Ti3PdO7 (space group P21/m, No. 11) was studied in HSE06, where its formation energy equals -2.6 eV/atom.
Within r2SCAN, LiSc2O3 (space group P-3m1) is found to have a formation energy of -3.2 eV/atom.